Computed values

- MgRhCoSi in F-43m: SCAN density of states within about 0.4 eV of the Fermi level 0.405 states/eV per atom
- InGa3N2As2 in Pm, neutral Ga vacancy (site 1 of 3), 32-atom cell: hybrid DFT (HSE06) density of states within about 0.4 eV of the Fermi level 0.098 states/eV per atom
- A15 Nb3Si in Pm-3n: r²SCAN+rVV10+SOC density of states within about 0.4 eV of the Fermi level 1.020 states/eV per atom
- La3Pd3Ag3Al5Ga in #1, middle one of the dopant pairs: DFT (r2SCAN) density of states within about 0.4 eV of the Fermi level 0.600 states/eV per atom, interaction energy of the pair (negative for attraction) 0.002 eV
- Mo3Pt2Cu3 in #115, neutral Cu-site vacancy (V_Cu) (next to 4 Cu, 4 Mo and 4 Pt), 32-atom supercell: BLYP density of states within about 0.4 eV of the Fermi level 0.699 states/eV per atom
- Zr3O in #182: DFT (LDA) density of states within about 0.4 eV of the Fermi level 0.728 states/eV per atom
- Ta2NbV2N5 in #156, neutral N-site vacancy (v_N) (site 4 of 5), 40-atom supercell: BEEF-vdW density of states within about 0.4 eV of the Fermi level 0.263 states/eV per atom, spin polarisation near the Fermi level 10.74 %, net spin moment of the cell 0.755 μB, largest spin moment on one atom 0.265 μB
- Sr3Mg4La in #123, Na atom occupying a Sr lattice site (Na_Sr) (8-fold site), 1/12 substitution: DFT (PBEsol) density of states within about 0.4 eV of the Fermi level 0.926 states/eV per atom
- LuPdAu3 in #8: HISS density of states within about 0.4 eV of the Fermi level 0.298 states/eV per atom
- ZrTaSe2Te2 in #164, neutral interstitial Te (Te_i), 24-atom supercell: HSE06+D3(BJ) density of states within about 0.4 eV of the Fermi level 0.314 states/eV per atom
- HfPTe in #12, neutral Hf-site vacancy (V_Hf), 30-atom supercell: hybrid DFT (HSE06) density of states within about 0.4 eV of the Fermi level 0.249 states/eV per atom
- Ca2MgZnBi4 in #119, neutral Ca-site vacancy (V_Ca), 32-atom supercell: DFT (PBEsol) (remark: doubtful) density of states within about 0.4 eV of the Fermi level 0.290 states/eV per atom
- Mg3La4Y in #123, Ba atom occupying a La lattice site (Ba_La) (13-fold site), 1/16 substitution: HSE12s density of states within about 0.4 eV of the Fermi level 1.027 states/eV per atom
- SnGe7 in C2/m, Tl substituting for Sn, 1 in 4: DFT (r2SCAN) density of states within about 0.4 eV of the Fermi level 0.128 states/eV per atom
- 211 MAX phase Ta2AlC, Mn atom occupying an Al lattice site (Mn_Al), x_Mn = 25%: SOGGA density of states within about 0.4 eV of the Fermi level 0.376 states/eV per atom
- Cu4TeSe5 in #59, Bi atom occupying a Se lattice site (Bi_Se) (next to 4 Cu), 1/20 substitution: DFT (r2SCAN) density of states within about 0.4 eV of the Fermi level 0.544 states/eV per atom